Simulation summary

monoclinic InGa4PN3Sb in Cm / WC (remark: doubtful: it includes the strain energy of another functional's geometry) / mixing enthalpy with respect to Imm2 InGa4P4Sb and Imm2 InGa4N4Sb 87.28 meV atom⁻¹